Relaxed structures from a DFT study of Ir(Me-amd)(CO)2 adsorbed on Ir(111) precovered with 11.2 Al per nm²

They can include metastable forms and reference structures, such as a clean host or a free molecule. Learned potentials proposed many of the starting structures, and made any amorphous part.

A slab (Al18C6H9Ir151N2O2), relaxed in rev-vdW-DF2 with the first 100 atoms held:
188
Lattice="13.643 0 0 -6.8215 11.8152 0 0 0 30" pbc="T T F"
Ir 1.364 0.788 6
Ir 4.093 0.788 6
Ir 6.822 0.788 6
Ir 9.55 0.788 6
Ir 12.279 0.788 6
Ir 0 3.151 6
Ir 2.729 3.151 6
Ir 5.457 3.151 6
Ir 8.186 3.151 6
Ir 10.914 3.151 6
Ir -1.364 5.514 6
Ir 1.364 5.514 6
Ir 4.093 5.514 6
Ir 6.822 5.514 6
Ir 9.55 5.514 6
Ir -2.729 7.877 6
Ir 0 7.877 6
Ir 2.729 7.877 6
Ir 5.457 7.877 6
Ir 8.186 7.877 6
Ir -4.093 10.24 6
Ir -1.364 10.24 6
Ir 1.364 10.24 6
Ir 4.093 10.24 6
Ir 6.822 10.24 6
Ir 0 0 8.228
Ir 2.729 0 8.228
Ir 5.457 0 8.228
Ir 8.186 0 8.228
Ir 10.914 0 8.228
Ir -1.364 2.363 8.228
Ir 1.364 2.363 8.228
Ir 4.093 2.363 8.228
Ir 6.822 2.363 8.228
Ir 9.55 2.363 8.228
Ir -2.729 4.726 8.228
Ir 0 4.726 8.228
Ir 2.729 4.726 8.228
Ir 5.457 4.726 8.228
Ir 8.186 4.726 8.228
Ir -4.093 7.089 8.228
Ir -1.364 7.089 8.228
Ir 1.364 7.089 8.228
Ir 4.093 7.089 8.228
Ir 6.822 7.089 8.228
Ir -5.457 9.452 8.228
Ir -2.729 9.452 8.228
Ir 0 9.452 8.228
Ir 2.729 9.452 8.228
Ir 5.457 9.452 8.228
Ir 0 1.575 10.456
Ir 2.729 1.575 10.456
Ir 5.457 1.575 10.456
Ir 8.186 1.575 10.456
Ir 10.914 1.575 10.456
Ir -1.364 3.938 10.456
Ir 1.364 3.938 10.456
Ir 4.093 3.938 10.456
Ir 6.822 3.938 10.456
Ir 9.55 3.938 10.456
Ir -2.729 6.301 10.456
Ir 0 6.301 10.456
Ir 2.729 6.301 10.456
Ir 5.457 6.301 10.456
Ir 8.186 6.301 10.456
Ir -4.093 8.664 10.456
Ir -1.364 8.664 10.456
Ir 1.364 8.664 10.456
Ir 4.093 8.664 10.456
Ir 6.822 8.664 10.456
Ir -5.457 11.028 10.456
Ir -2.729 11.028 10.456
Ir 0 11.028 10.456
Ir 2.729 11.028 10.456
Ir 5.457 11.028 10.456
Ir 1.364 0.788 12.684
Ir 4.093 0.788 12.684
Ir 6.822 0.788 12.684
Ir 9.55 0.788 12.684
Ir 12.279 0.788 12.684
Ir 0 3.151 12.684
Ir 2.729 3.151 12.684
Ir 5.457 3.151 12.684
Ir 8.186 3.151 12.684
Ir 10.914 3.151 12.684
Ir -1.364 5.514 12.684
Ir 1.364 5.514 12.684
Ir 4.093 5.514 12.684
Ir 6.822 5.514 12.684
Ir 9.55 5.514 12.684
Ir -2.729 7.877 12.684
Ir 0 7.877 12.684
Ir 2.729 7.877 12.684
Ir 5.457 7.877 12.684
Ir 8.186 7.877 12.684
Ir -4.093 10.24 12.684
Ir -1.364 10.24 12.684
Ir 1.364 10.24 12.684
Ir 4.093 10.24 12.684
Ir 6.822 10.24 12.684
Ir 0.011 0.008 14.895
Ir 2.73 0 14.904
Ir -1.363 2.366 14.911
Ir 1.365 2.366 14.901
Ir 4.094 2.368 14.906
Ir 6.815 2.362 14.88
Ir 9.559 2.352 14.888
Ir -2.72 4.72 14.909
Ir 0 4.714 14.899
Ir 2.733 4.737 14.905
Ir 5.459 4.722 14.883
Ir 8.179 4.731 14.858
Ir -4.093 7.094 14.923
Ir -1.356 7.077 14.895
Ir 1.369 7.093 14.913
Ir 4.087 7.087 14.892
Ir 6.814 7.097 14.901
Ir 0.014 9.447 14.907
Ir 2.729 9.446 14.89
Ir 5.45 9.45 14.915
Ir -5.445 9.455 14.895
Ir -2.727 9.455 14.87
Ir -1.359 11.811 14.924
Ir 1.355 11.805 14.902
Ir 4.088 11.801 14.913
Ir 2.722 1.578 17.117
Ir 8.192 1.571 17.108
Ir 10.892 1.569 17.133
Ir 1.357 3.928 17.141
Ir 6.848 3.952 17.117
Ir 9.528 3.954 17.072
Ir -0.021 6.271 17.1
Ir 5.451 6.319 17.114
Ir 8.178 6.293 17.122
Ir -1.392 8.662 17.063
Ir 6.841 8.662 17.139
Ir -2.744 11.006 17.149
Ir 5.463 11.036 17.129
Ir -0.009 1.587 17.16
Ir 5.469 1.584 17.183
Ir 4.106 3.951 17.188
Ir -2.73 6.3 17.214
Ir 2.737 6.328 17.177
Ir -4.084 8.683 17.183
Ir 1.372 8.673 17.19
Ir 4.09 8.669 17.183
Ir -5.473 11.015 17.168
Ir 0.009 11.018 17.199
Ir 2.729 11.013 17.167
Ir -1.384 3.913 17.35
Al 10.623 3.076 19.139
Al 2.642 4.726 19.12
Al 1.214 7.085 19.126
Al -0.124 9.35 19.146
Al 13.542 0.037 19.159
Al 9.353 0.7 19.199
Al 4.039 2.357 19.195
Al 7.027 2.432 19.16
Al 0.236 3.14 19.185
Al 5.715 4.891 19.16
Al 9.383 5.438 19.164
Al 5.492 7.827 19.167
Al 8.217 7.924 19.179
Al -2.581 8 19.208
Al 4.187 10.292 19.186
Al -4.153 11.776 19.156
Al -1.375 11.786 19.183
Al -1.222 5.601 19.269
N 1.856 5.816 20.54
N -0.186 4.458 20.654
H 3.733 6.764 20.683
Ir -0.683 7.555 20.951
H -1.64 2.984 21.13
C 0.577 5.593 21.281
C 2.892 6.506 21.345
C -1.052 3.768 21.64
H 2.508 7.445 21.777
C 0.32 8.784 22.02
H -1.776 4.454 22.11
H 3.291 5.87 22.148
C -2.159 7.117 22.076
H -0.465 3.256 22.416
O 0.906 9.523 22.7
C 0.815 5.393 22.769
O -3.038 6.868 22.792
H 1.43 4.488 22.945
H 1.333 6.253 23.204
H -0.126 5.289 23.318

A slab (Al18Ir150), relaxed in rev-vdW-DF2 with the first 100 atoms held:
168
Lattice="13.643 0 0 -6.8215 11.8152 0 0 0 30" pbc="T T F"
Ir 1.364 0.788 6
Ir 4.093 0.788 6
Ir 6.822 0.788 6
Ir 9.55 0.788 6
Ir 12.279 0.788 6
Ir 0 3.151 6
Ir 2.729 3.151 6
Ir 5.457 3.151 6
Ir 8.186 3.151 6
Ir 10.914 3.151 6
Ir -1.364 5.514 6
Ir 1.364 5.514 6
Ir 4.093 5.514 6
Ir 6.822 5.514 6
Ir 9.55 5.514 6
Ir -2.729 7.877 6
Ir 0 7.877 6
Ir 2.729 7.877 6
Ir 5.457 7.877 6
Ir 8.186 7.877 6
Ir -4.093 10.24 6
Ir -1.364 10.24 6
Ir 1.364 10.24 6
Ir 4.093 10.24 6
Ir 6.822 10.24 6
Ir 0 0 8.228
Ir 2.729 0 8.228
Ir 5.457 0 8.228
Ir 8.186 0 8.228
Ir 10.914 0 8.228
Ir -1.364 2.363 8.228
Ir 1.364 2.363 8.228
Ir 4.093 2.363 8.228
Ir 6.822 2.363 8.228
Ir 9.55 2.363 8.228
Ir -2.729 4.726 8.228
Ir 0 4.726 8.228
Ir 2.729 4.726 8.228
Ir 5.457 4.726 8.228
Ir 8.186 4.726 8.228
Ir -4.093 7.089 8.228
Ir -1.364 7.089 8.228
Ir 1.364 7.089 8.228
Ir 4.093 7.089 8.228
Ir 6.822 7.089 8.228
Ir -5.457 9.452 8.228
Ir -2.729 9.452 8.228
Ir 0 9.452 8.228
Ir 2.729 9.452 8.228
Ir 5.457 9.452 8.228
Ir 0 1.575 10.456
Ir 2.729 1.575 10.456
Ir 5.457 1.575 10.456
Ir 8.186 1.575 10.456
Ir 10.914 1.575 10.456
Ir -1.364 3.938 10.456
Ir 1.364 3.938 10.456
Ir 4.093 3.938 10.456
Ir 6.822 3.938 10.456
Ir 9.55 3.938 10.456
Ir -2.729 6.301 10.456
Ir 0 6.301 10.456
Ir 2.729 6.301 10.456
Ir 5.457 6.301 10.456
Ir 8.186 6.301 10.456
Ir -4.093 8.664 10.456
Ir -1.364 8.664 10.456
Ir 1.364 8.664 10.456
Ir 4.093 8.664 10.456
Ir 6.822 8.664 10.456
Ir -5.457 11.028 10.456
Ir -2.729 11.028 10.456
Ir 0 11.028 10.456
Ir 2.729 11.028 10.456
Ir 5.457 11.028 10.456
Ir 1.364 0.788 12.684
Ir 4.093 0.788 12.684
Ir 6.822 0.788 12.684
Ir 9.55 0.788 12.684
Ir 12.279 0.788 12.684
Ir 0 3.151 12.684
Ir 2.729 3.151 12.684
Ir 5.457 3.151 12.684
Ir 8.186 3.151 12.684
Ir 10.914 3.151 12.684
Ir -1.364 5.514 12.684
Ir 1.364 5.514 12.684
Ir 4.093 5.514 12.684
Ir 6.822 5.514 12.684
Ir 9.55 5.514 12.684
Ir -2.729 7.877 12.684
Ir 0 7.877 12.684
Ir 2.729 7.877 12.684
Ir 5.457 7.877 12.684
Ir 8.186 7.877 12.684
Ir -4.093 10.24 12.684
Ir -1.364 10.24 12.684
Ir 1.364 10.24 12.684
Ir 4.093 10.24 12.684
Ir 6.822 10.24 12.684
Ir 2.729 0.002 14.903
Ir 1.367 2.358 14.881
Ir 4.098 2.362 14.909
Ir 6.816 2.367 14.888
Ir 9.556 2.356 14.899
Ir 12.277 2.36 14.892
Ir -2.726 4.721 14.909
Ir 0 4.725 14.887
Ir 2.737 4.731 14.895
Ir 5.459 4.718 14.891
Ir 8.188 4.728 14.878
Ir -1.359 7.088 14.887
Ir 1.375 7.095 14.899
Ir 4.09 7.085 14.896
Ir 6.818 7.093 14.906
Ir 9.546 7.094 14.915
Ir 2.728 9.448 14.9
Ir 5.452 9.448 14.913
Ir -5.46 9.456 14.886
Ir -2.725 9.452 14.882
Ir 0.009 9.454 14.897
Ir -6.813 11.808 14.877
Ir -1.364 11.814 14.914
Ir 1.362 11.813 14.894
Ir 4.087 11.807 14.916
Ir -0.01 1.577 17.103
Ir 2.714 1.582 17.128
Ir 8.195 1.571 17.116
Ir 1.352 3.926 17.088
Ir 9.547 3.949 17.127
Ir 6.846 3.955 17.132
Ir -0.008 6.296 17.096
Ir 5.451 6.314 17.116
Ir 8.187 6.293 17.143
Ir -4.099 8.681 17.144
Ir -1.381 8.664 17.101
Ir -2.746 11.008 17.142
Ir 5.46 11.033 17.128
Ir 5.47 1.575 17.193
Ir 10.901 1.586 17.155
Ir -1.348 3.928 17.226
Ir 4.085 3.954 17.211
Ir -2.716 6.31 17.19
Ir 2.724 6.313 17.168
Ir 1.371 8.671 17.177
Ir 4.088 8.669 17.178
Ir 6.828 8.658 17.159
Ir -5.477 11.013 17.165
Ir 0.011 11.02 17.157
Ir 2.728 11.024 17.177
Al 13.533 0.046 19.146
Al 9.415 0.774 19.196
Al 4.039 2.344 19.197
Al 7.023 2.438 19.165
Al 0.258 2.966 19.176
Al 10.857 3.119 19.209
Al 2.566 4.701 19.183
Al 5.633 4.875 19.166
Al 9.449 5.465 19.184
Al -1.217 5.597 19.198
Al 1.314 7.079 19.17
Al 5.41 7.775 19.194
Al 8.183 7.931 19.181
Al -2.68 8.1 19.18
Al -0.043 9.41 19.17
Al 4.173 10.286 19.183
Al -1.374 11.731 19.186
Al -4.15 11.767 19.151
